We ran r2SCAN+SOC on Ge2SiC(100) surface (Pmn2_1) (4.6 Å film) and found that its density of electronic states g(E) within roughly 0.2 eV on either side of the Fermi level is 0.383 states/eV per atom. We ran PBE+SOC on a slab cut parallel to the (111) plane of In (about 10 Å thick, with Pb for the outermost In) (remark: doubtful) and found that its density of electronic states g(E) within roughly 0.2 eV on either side of the Fermi level is 0.439 states/eV per atom. When MnRbSb(100) surface (P4/nmm) (6.9 Å film) is calculated with DFT-PBEsol (remark: not the ground state), the density of electronic states g(E) within roughly 0.2 eV on either side of the Fermi level is 0.586 states/eV per atom, the spin polarisation of the electronic states near the Fermi level is 63.10 % and the highest spin magnetic moment among all atomic sites is 2.984 Bohr magnetons. We ran DFT-PBE on the (110) surface of B2 NiMn (Pm-3m) (4.1 Å film) and found that its density of electronic states g(E) within roughly 0.2 eV on either side of the Fermi level is 0.664 states/eV per atom, its spin polarisation of the electronic states near the Fermi level is -19.80 % and its highest spin magnetic moment among all atomic sites is 3.523 Bohr magnetons. When PtCu(110) surface (P4/mmm) (7.8 Å film) is calculated with DFT (LDA) (remark: doubtful), the density of electronic states g(E) within roughly 0.2 eV on either side of the Fermi level is 0.870 states/eV per atom. We ran DFT-PBEsol on hcp Ni(0001) surface (4.1 Å film) and found that its density of electronic states g(E) within roughly 0.2 eV on either side of the Fermi level is 1.985 states/eV per atom, its spin polarisation of the electronic states near the Fermi level is -81.15 % and its highest spin magnetic moment among all atomic sites is 0.707 Bohr magnetons. When Fe (Fm-3m) is calculated with DFT-PBE (remark: doubtful), the density of electronic states g(E) within roughly 0.2 eV on either side of the Fermi level is 1.644 states/eV per atom, the avg. Fermi velocity v_F is 3.704 10⁵ m/s and the highest spin magnetic moment among all atomic sites is 0.081 Bohr magnetons. In the lab, Fe (γ (fcc)) shows an ordered moment of 0.7 μB (for Fe, precipitates in fcc copper, 1.5-4.6 K, neutron diffraction). When MnCaSi(100) surface (P4/nmm) (7.8 Å film) is calculated with DFT (LDA), the density of electronic states g(E) within roughly 0.2 eV on either side of the Fermi level is 0.803 states/eV per atom, the spin polarisation of the electronic states near the Fermi level is -3.95 % and the highest spin magnetic moment among all atomic sites is 2.304 Bohr magnetons. We ran PBE+D3(BJ) on a sheet of HfSnSe4 (C2/m) (1 layer) and found that its density of electronic states g(E) within roughly 0.2 eV on either side of the Fermi level is 0.197 states/eV per atom. When AgIn (C2/m) is calculated with optB88-vdW, the density of electronic states g(E) within roughly 0.2 eV on either side of the Fermi level is 0.318 states/eV per atom and the avg. Fermi velocity v_F is 12.29 10⁵ m/s. We ran DFT-PBEsol on BiSb3 (R3m) (remark: doubtful) and found that its density of electronic states g(E) within roughly 0.2 eV on either side of the Fermi level is 0.061 states/eV per atom. When Cu3Au-type Ir3Sc(111) surface (6.7 Å film) is calculated with DFT (r2SCAN), the density of electronic states g(E) within roughly 0.2 eV on either side of the Fermi level is 0.859 states/eV per atom. We ran DFT-PBE on NiCoGeSi(010) surface (P2_1/m) (4.9 Å film) and found that its density of electronic states g(E) within roughly 0.2 eV on either side of the Fermi level is 0.656 states/eV per atom. We ran r2SCAN+rVV10 on a sheet of Hf2TaS2Se4 (Cm) (2 layers) and found that its density of electronic states g(E) within roughly 0.2 eV on either side of the Fermi level is 0.297 states/eV per atom. When a sheet of TaWS4 (Cm) (2 layers) is calculated with PBE+D3(BJ), the density of electronic states g(E) within roughly 0.2 eV on either side of the Fermi level is 0.303 states/eV per atom. When CrCoS2Br2 (Pmm2) is calculated with DFT (LDA) (remark: doubtful), the density of electronic states g(E) within roughly 0.2 eV on either side of the Fermi level is 0.311 states/eV per atom and the spin polarisation of the electronic states near the Fermi level is 18.05 %.